According to r2SCAN+rVV10, KBa4Nb3S12 in P21 has a net spin moment of 0.00 μ_B/atom.
According to r2SCAN+rVV10, ThAs in Fm-3m has a net spin moment of 0.00 μ_B/atom.
According to r2SCAN, Lu3MgRu2 in P4/mmm has a net spin moment of 0.00 μ_B/atom.
At the r2SCAN level, KLiF2 in Pnma, No. 62 shows a net spin moment of 0.00 μ_B/atom.
According to r2SCAN, RbKPt in F-43m, No. 216 has a net spin moment of 0.00 μ_B/atom.
According to PBE, LiMg2N in P6_3/mmc, No. 194 has a net spin moment of 0.00 μ_B/atom.
According to r2SCAN, HfNb4MoSn2 in P-4m2 has a net spin moment of 0.00 μ_B/atom.
At the r2SCAN level, BaMg2Al2 in I4/mmm, No. 139 shows a net spin moment of 0.00 μ_B/atom.
According to r2SCAN+rVV10, Ge5Te2I2 in P-3m1, No. 164 has a net spin moment of 0.00 μ_B/atom.
According to r2SCAN+rVV10, SeIBr2 in Imm2, No. 44 has a net spin moment of 0.00 μ_B/atom.
According to r2SCAN+rVV10, Be(N3)Br in P2/c, No. 13 has a net spin moment of 0.00 μ_B/atom.
According to r2SCAN, CaV2O6 in I4/mmm, No. 139 has a net spin moment of 0.00 μ_B/atom.
According to r2SCAN+rVV10, Th2Pd2S in I4/mmm, No. 139 has a net spin moment of 0.00 μ_B/atom.
At the r2SCAN level, SmCo2C2 in I4/mmm, No. 139 (remark: 4f moments left out) shows a net spin moment of 0.00 μ_B/atom.
At the PBEsol level, Li5Tl2 in R-3m shows a net spin moment of 0.00 μ_B/atom.
According to r2SCAN, Li4Sr3Sb4 in Immm, No. 71 has a net spin moment of 0.00 μ_B/atom.
At the rev-vdW-DF2 level, Li2H(OH) in P4/nmm, No. 129 shows a net spin moment of 0.00 μ_B/atom.
According to r2SCAN, Zr2CoAs2 in P6_3/mmc, No. 194 has a net spin moment of 0.00 μ_B/atom.
According to r2SCAN+rVV10, SnTe in Cmcm has a net spin moment of 0.00 μ_B/atom.
According to r2SCAN, Mn2RhH in I-4m2 has a net spin moment of 0.00 μ_B/atom.
At the r2SCAN level, Si3P2 in P2_1/m, No. 11 shows a net spin moment of 0.00 μ_B/atom.
According to r2SCAN+rVV10, Ca3O2(OH)2 in P63mc has a net spin moment of 0.00 μ_B/atom.
According to PBEsol, Na5Si(PO4)3 in R-3, No. 148 has a net spin moment of 0.00 μ_B/atom.
According to r2SCAN, Mo2O5 in Cmmm, No. 65 has a net spin moment of 0.00 μ_B/atom.